First-principles data

[r²SCAN+rVV10] Np2CeK3Te6 (C2/m): other spins edge below the valence band top = 0.91 eV, other spins edge above the conduction band bottom = 0.33 eV
[r2SCAN] IrZnLa2O6 (R-3): other spins edge below the valence band top = 0.13 eV, other spins edge above the conduction band bottom = 2.21 eV
[r²SCAN+U+rVV10] MnSn5Cl12 (C2/m): other spins edge below the valence band top = 0.03 eV, other spins edge above the conduction band bottom = 0.01 eV
[r2SCAN] Eu7Cl2F12 (P-6): other spins edge below the valence band top = 5.96 eV, other spins edge above the conduction band bottom = 0.49 eV
[r2SCAN] EuKO2 (P63/mmc): other spins edge below the valence band top = 1.43 eV, other spins edge above the conduction band bottom = 3.18 eV
[r²SCAN+U] VNpKCl6 (P-31c): other spins edge below the valence band top = 2.47 eV, other spins edge above the conduction band bottom = 0.76 eV
[r²SCAN+U] CrMnBa2O6 (C2/m): other spins edge below the valence band top = 0.61 eV, other spins edge above the conduction band bottom = 1.24 eV
[r²SCAN+U+rVV10] CrCl3·6H2O (C2/c): other spins edge below the valence band top = 0.56 eV, other spins edge above the conduction band bottom = 0.85 eV
[r²SCAN+rVV10] Pu2URb3Te6 (C2/m): other spins edge below the valence band top = 1.23 eV, other spins edge above the conduction band bottom = 1.00 eV
[r²SCAN+U] PuInCaCl6 (P-31c): other spins edge below the valence band top = 0.28 eV, other spins edge above the conduction band bottom = 1.65 eV
[r²SCAN+U+rVV10] CrTlNa2Br6 (R3): other spins edge below the valence band top = 0.03 eV, other spins edge above the conduction band bottom = 1.51 eV
[r²SCAN+U] Sr2InMoO6 (P21/c): other spins edge below the valence band top = 1.79 eV, other spins edge above the conduction band bottom = 0.58 eV
[r²SCAN+U] Na2CaNpO4 (P2/m): other spins edge below the valence band top = 1.72 eV, other spins edge above the conduction band bottom = 0.37 eV
[r²SCAN+U] Ca3CoAl4O10 (Pca21): other spins edge below the valence band top = 0.51 eV, other spins edge above the conduction band bottom = 0.18 eV
[r²SCAN+U] lithium chromate(V) (P212121): other spins edge below the valence band top = 2.32 eV, other spins edge above the conduction band bottom = 0.94 eV
[r²SCAN+U] K2NiN4O12 (Cc): other spins edge below the valence band top = 0.18 eV, other spins edge above the conduction band bottom = 0.01 eV
[r2SCAN] CmSb5O12 (R-3m): other spins edge below the valence band top = 0.10 eV, other spins edge above the conduction band bottom = 0.02 eV
[r²SCAN+U] MgTiSnP3O12 (R3c): other spins edge below the valence band top = 2.68 eV, other spins edge above the conduction band bottom = 0.00 eV
[r²SCAN+U] CuFe3P4O16 (Pm): other spins edge below the valence band top = 0.03 eV, other spins edge above the conduction band bottom = 2.28 eV
[r²SCAN+U+rVV10] VBe2CsCl8 (R-3): other spins edge below the valence band top = 0.19 eV, other spins edge above the conduction band bottom = 1.29 eV
[r²SCAN+U] CrCaKF6 (P-31c): other spins edge below the valence band top = 2.32 eV, other spins edge above the conduction band bottom = 0.83 eV
[r²SCAN+rVV10] Eu2CaI6 (P-31m): other spins edge below the valence band top = 2.46 eV, other spins edge above the conduction band bottom = 0.40 eV
[r²SCAN+rVV10] K2PaU2Se6 (C2/m): other spins edge below the valence band top = 2.15 eV, other spins edge above the conduction band bottom = 0.47 eV
[r²SCAN+rVV10] C8H23Cl2N3V (Cc): other spins edge below the valence band top = 1.73 eV, other spins edge above the conduction band bottom = 0.52 eV